Computed values

r2SCAN+rVV10 run on Au₂SnTe₃ [Imm2, orthorhombic] finished: occupation n_5d per Au atom = 9.7, barycentre of the filled part of the Au 5d band referenced to the Fermi energy = -4.30 eV, occupation n_5s per Sn atom = 1.5, barycentre of the filled part of the Sn 5s band referenced to the Fermi energy = -8.14 eV, occupation n_5p per Sn atom = 2.2, occupation n_5s per Te atom = 1.8
r2SCAN+rVV10 run on Rb₃ScU₂Se₆ [C2/m, monoclinic] finished: effective DOS N_v (T = 300 K) = 3.5e+20 cm⁻³, separation of the two highest valence bands in the VBM spin channel = 0.00 eV, energy offset to the valence-band maximum of the other spin channel = 2.11 eV
r2SCAN+U run on Ba₂MnTaO₆ [Pnma, orthorhombic] finished: elastic constant C11 = 253 GPa, elastic constant C12 = 111 GPa, elastic constant C13 = 53.7 GPa, elastic constant C22 = 268 GPa, elastic constant C23 = 102 GPa, elastic constant C33 = 238 GPa
r²SCAN run on K4(O2)6Br [Im-3] finished: modulus of the bromine nuclear quadrupole coupling e²Qq/h = 0.135 MHz, highest Br NQR frequency = 0.071 MHz, V_zz(O) = 18.3 ×10²¹ V/m², O quadrupolar asymmetry parameter η_Q = 0.80, modulus of the oxygen nuclear quadrupole coupling e²Qq/h = 11.4 MHz, highest O NQR frequency = 3.10 MHz
r²SCAN run on La₆In₅Ge [Cmmm, orthorhombic] finished: resistivity × MFP, worst axis = 32.1 ×10⁻¹⁶ Ω m²
r2SCAN shifted to the HSE06 gap run on LaNbO4 [P2/c] finished: direct absorption onset at α = 1 μm⁻¹ = 5.35 eV, computed offset of the absorption onset above the band gap = 0.40 eV, direct absorption onset at α = 10 μm⁻¹ = 5.67 eV, α_dir(589 nm) = 0.00 per μm, theoretical maximum power conversion efficiency of a 0.5 μm thick solar cell from direct absorption = 0.0 %
r²SCAN run on TiTa₂Al [P4/mmm, tetragonal] finished: resistivity × MFP, worst axis = 12.4 ×10⁻¹⁶ Ω m²
r2SCAN+U+rVV10 run on Cs₃KMn₂Cl₈ [P3̄m1, trigonal] finished: modulus of the manganese nuclear quadrupole coupling e²Qq/h = 28.5 MHz, highest Mn NQR frequency = 8.56 MHz